First-principles data

YFe4Al4Si4 in I4/mmm by r²SCAN → largest atomic moment 1.85 μB, magnetisation 0.00 T, size of the spin polarisation at Fermi level 0.0 %, lead of parallel spins over the best other order -59.8 meV per magnetic atom
Ni3SnP6 (nickel tin phosphide) in #15 by r²SCAN → formation energy -0.3 eV per atom
copper chromate in #63 by r²SCAN → spin polarisation of a current along its best direction 0.0 %, largest altermagnetic splitting 0.00 eV, mean altermagnetic splitting 0.000 eV, lead of the best altermagnetic order over the best other -1.9 meV per magnetic atom
Cs3Pd6S8 (cesium palladium sulfide) in #38 by r²SCAN → largest atomic moment 0.12 μB, magnetisation 0.02 T, size of the spin polarisation at Fermi level 83 %, lead of parallel spins over the best other order 6 meV per magnetic atom
K2PtH4 (potassium platinum hydride) in #139 by r²SCAN → volume 18 Å³ per atom
cobalt oxyfluoride in #59 by r²SCAN+U+rVV10 → volume 11 Å³ per atom
Na2NiPdF6 (sodium nickel palladium fluoride) in #7 by r²SCAN+U → formation energy -2.3 eV per atom
vanadium(III) oxide chloride in #59 by r²SCAN+rVV10 → net magnetic moment 0.0 μB per atom
YBC in #63 by r²SCAN → bulk modulus 126 GPa
AcCu3Te3 (actinium copper telluride) in #148 by r²SCAN → net magnetic moment 0.0 μB per atom
KNdPdO3 in C2/m by PBE (remark: 4f levels left out) → computed band gap 0.5 eV
Na2CuFeO4 in C2/m by r²SCAN+U → largest atomic moment 4.01 μB, magnetisation 0.00 T, lead of parallel spins over the best other order -2.2 meV per magnetic atom
MnClF in #14 by r²SCAN+U → computed least direct gap 4.66 eV
BaCo2Ru2B4 in P-4 by PBE → net magnetic moment 0.0 μB per atom
LiNbVO3 (lithium niobium vanadium oxide) in #186 by r²SCAN → net magnetic moment 0.0 μB per atom
TiNb4Si3 (titanium niobium silicide) in #140 by PBE → density 6.59 g/cm³, energy above competing phases 22 meV/atom, cohesive energy 6.55 eV/atom, states at Fermi level 0.66 per eV per atom
LiBeSbO3 in P-1 by r²SCAN → density 3.76 g/cm³, cohesive energy 4.88 eV/atom
LaLuO2F2 in P2/c by HSE06 → formation energy -4.0 eV per atom
CuAlP2Se6 in P-31c by HSE06 → computed least direct gap 1.90 eV
CrVMoO6 (chromium vanadium molybdenum oxide) in #31, transition: Curie by r²SCAN+U fit to orders, Monte Carlo → Curie temperature by the fit to orders 204 K
FePdCu intermetallic in #156 by r²SCAN → computed band gap 0.0 eV
Pb7S2I3Br7 in #6 by PBE → volume 37 Å³ per atom
Co4Pd3Pt intermetallic in #166 by r²SCAN → density 11.82 g/cm³, energy above competing phases 142 meV/atom, cohesive energy 4.54 eV/atom, states at Fermi level 1.02 per eV per atom
Sn5Ca6Si7O30 in #2 by r²SCANh → computed band gap 5.2 eV